When trigonal In<sub>2</sub>GaAl<sub>3</sub>N<sub>6</sub> (P31m, #157) is calculated with PBE+D3, the direction-averaged hole mass m<sub>h</sub> (harmonic mean) is 0.490 m_0 and the E<sub>mix</sub> (ref. GaAlN<sub>2</sub> and InAlN<sub>2</sub>, both P3m1) is -4.871 meV/atom. When monoclinic NaLiCO<sub>3</sub> (C2/m, #12) is calculated with PBE+D4 (remark: doubtful), the direction-averaged hole mass m<sub>h</sub> (harmonic mean) is 2.519 m_0. We ran DFT-LDA on a 2D form of monoclinic HfZrP<sub>2</sub>Cl<sub>2</sub> (Pm, #6) (2-layer stack) (remark: doubtful) and found that its direction-averaged hole mass m<sub>h</sub> (harmonic mean) is 1.533 m_0. We ran DFT (PBEsol) on monoclinic Cs<sub>2</sub>Mg<sub>2</sub>BrCl<sub>2</sub>I<sub>3</sub> (Pm, #6) and found that its direction-averaged hole mass m<sub>h</sub> (harmonic mean) is 0.768 m_0 and its E<sub>mix</sub> (ref. Cs<sub>2</sub>Mg<sub>2</sub>Br<sub>3</sub>I<sub>3</sub> and Cs<sub>2</sub>Mg<sub>2</sub>Cl<sub>3</sub>I<sub>3</sub>, both Pm) is -2.169 meV/atom. We ran DFT-LDA on a sheet of Y2Bi2Se3Te3 (Cm) (1 layer) and found that its direction-averaged hole mass m<sub>h</sub> (harmonic mean) is 0.453 m_0. We ran DFT-LDA on a 2D form of 1T-SnSe<sub>2</sub> (P-3m1, #164) (2-layer stack) and found that its direction-averaged hole mass m<sub>h</sub> (harmonic mean) is 0.304 m_0. When Li2TaNbO6 (I4mm) is calculated with DFT (PBEsol) (remark: doubtful), the direction-averaged hole mass m<sub>h</sub> (harmonic mean) is 1.618 m_0. We ran DFT (PBEsol) on Li2SrNb2O7 (Cmcm) (remark: doubtful) and found that its direction-averaged hole mass m<sub>h</sub> (harmonic mean) is 2.428 m_0.